Computed values

orthorhombic Y₂Cu₂Ga(110) surface (Cmmm, no. 65), film thickness 3.9 Å by DFT (PBEsol) → vacuum work function 3.09 eV
RbWCl6 (R-3m), (11-20) surface, 9.5 Å film by HSE06 hybrid DFT → vacuum work function 5.43 eV
Sc₂Zr₂N₃, film, in (001) orientation,, thickness: approx. 11 Å, indexing: ordered cell by HSE06 hybrid DFT → vacuum work function 3.46 eV
rhombohedral ZrV₃C₄(112̄0) surface (R3̄m, no. 166), film thickness 6.0 Å by HSE12s → vacuum work function 3.82 eV
orthorhombic CrCoP(001) surface (Pnma, no. 62), film thickness 6.6 Å by DFT (PBEsol) → vacuum work function 4.48 eV
hexagonal Ti₆Bi₂P(101̄0) surface (P6̄2m, no. 189), film thickness 12.5 Å by DFT (PBEsol) → vacuum work function 4.01 eV
cubic RhSn₂(311) surface (Fm3̄m, no. 225), film thickness 11.4 Å by DFT (PBEsol) → vacuum work function 4.59 eV
tetragonal TaIr₂Cu(100) surface (I4/mmm, no. 139), film thickness 7.9 Å by mBEEF → vacuum work function 4.86 eV
trigonal Ca₂Au₆Sb(101̄0) surface (P3̄m1, no. 164), film thickness 22.0 Å by r2SCAN meta-GGA → vacuum work function 3.81 eV
CaWF6 (Fm-3m), (001) surface, 12.6 Å film by DFT (PBEsol) → vacuum work function 3.52 eV
rhombohedral TaRh₃(0001) surface (R3̄m, no. 166), film thickness 4.4 Å by r²SCAN+SOC → vacuum work function 4.87 eV
Ti2NbGe2 (P4/mbm), (100) surface, 13.6 Å film by r²SCAN+D3(BJ) → vacuum work function 4.16 eV